{"compound": "tetragonal LaNiBN", "space_group": "P4/nmm", "system": "substitutional copper on the nickel site, 1 in every 8 substituted", "method": "DFT-LDA", "cell length a [Å]": 3.708, "lattice constant c [Å]": 7.236, "⟨d⟩ from the doped site to its 4 NNs [Å]": 2.146, "relative change in volume per atom [%]": 0.491}
{"compound": "tetragonal Cs2SnBrClI4", "space_group": "I4mm", "method": "r2SCAN meta-GGA", "cell length a [Å]": 8.229, "lattice constant c [Å]": 11.36}
{"compound": "orthorhombic tungsten rhenium oxide (WRe3O12)", "space_group": "Pmm2", "system": "substitutional nitrogen on the oxygen site (site 1 of 12), 4.17% N doping", "method": "rVV10", "cell length a [Å]": 3.782, "unit-cell parameter b [Å]": 3.793, "lattice constant c [Å]": 14.05, "average distance from the dopant site to its nearest neighbor [Å]": 1.703, "relative change in volume per atom [%]": 0.045}
{"compound": "trigonal Al4Se3S", "space_group": "P3m1", "system": "substitutional silicon on the aluminum site (site 2 of 4), 1 in every 16 substituted", "method": "PBE+D3(BJ)", "cell length a [Å]": 3.668, "lattice constant c [Å]": 16.07, "⟨d⟩ from the doped site to its 4 NNs [Å]": 2.406, "relative change in volume per atom [%]": -1.878}